(10-10) α-quartz SiO2 bearing 7.6 vicinal OH groups per nm², etch step (*O)3Si(OH) + H2O(g) → (*O)2Si(OH)2 + *OH (H2O breaking the Si-O back bond), 1.31 nm² surface cell by transition-state theory on HSE06-D3(BJ)//r²SCAN+rVV10 with a CCSD(T) cluster correction (remark: r2SCAN+rVV10 missed its lab check on barriers) => log₁₀[r(1 Torr, 25 °C)/s⁻¹] for reaction from the gas phase (r per free site) -25.7, log₁₀[r(1 Torr, 250 °C)/s⁻¹] for reaction from the gas phase (r per free site) -13.9, log₁₀[r(1 Torr, 600 °C)/s⁻¹] for reaction from the gas phase (r per free site) -7.5, log base 10 of the per-second reaction rate constant of the adsorbed species at 25 °C -24.2, log base 10 of the per-second reaction rate constant of the adsorbed species at 250 °C -8.6, log base 10 of the per-second reaction rate constant of the adsorbed species at 600 °C -0.2
Si(110), with one H on each top Si atom, etch step (*Si)(*SiH)Si(OH)2 + H2O(g) → (*Si)Si(OH)3 + *SiH2 (H2O breaking the Si-Si chain bond; once the site has reacted with 1 H2O), 1.25 nm² cell by transition-state theory on RPBE//r²SCAN+rVV10 (remark: r2SCAN+rVV10 missed its lab check on barriers) => log₁₀[r(1 Torr, 25 °C)/s⁻¹] for reaction from the gas phase (r per free site) -25.4, log₁₀[r(1 Torr, 250 °C)/s⁻¹] for reaction from the gas phase (r per free site) -13.7, log₁₀[r(1 Torr, 600 °C)/s⁻¹] for reaction from the gas phase (r per free site) -7.3, log base 10 of the per-second reaction rate constant of the adsorbed species at 25 °C -17.7
hydrogen-passivated germanium (110) surface, reaction GeCl4(g) + H* → GeCl3* + HCl(g) (exchange with a surface group; the two bonds swap partners) at a surface Ge atom, 1.36 nm² surface cell by transition-state theory on rev-vdW-DF2//r²SCAN+rVV10 (remark: not checked against measurements) => log10 of the gas-surface reaction rate in s⁻¹ per free site at a reactant gas pressure of 1 Torr and 300 °C -11.2, log10 of the gas-surface reaction rate in s⁻¹ per free site at a reactant gas pressure of 1 Torr and 400 °C -9.1, log10 of the gas-surface reaction rate in s⁻¹ per free site at a reactant gas pressure of 1 Torr and 500 °C -7.5, log10[k(300 °C)/s⁻¹], starting from the adsorbed state -2.3, log10[k(400 °C)/s⁻¹], starting from the adsorbed state 0.1, log10[k(500 °C)/s⁻¹], starting from the adsorbed state 1.9
β-Si3N4(0001) (Cl: 6.0 nm⁻², NH: 6.0 nm⁻²), etch step (*N)SiCl3 + HCl(g) → *NH + SiCl4(g) (HCl breaking the last Si-N back bond; once the site has reacted with 2 HCl), 1.50 nm² surface cell by transition-state theory on HSE06-D3(BJ)//r²SCAN+rVV10 with a CCSD(T) cluster correction (remark: r2SCAN+rVV10 missed its lab check on barriers; includes the strain of a crowded layer) => log₁₀[r(1 Torr, 25 °C)/s⁻¹] for reaction from the gas phase (r per free site) -20.4, log₁₀[r(1 Torr, 250 °C)/s⁻¹] for reaction from the gas phase (r per free site) -10.7, log₁₀[r(1 Torr, 600 °C)/s⁻¹] for reaction from the gas phase (r per free site) -5.4, log base 10 of the per-second reaction rate constant of the adsorbed species at 25 °C -14.0, log base 10 of the per-second reaction rate constant of the adsorbed species at 250 °C -3.4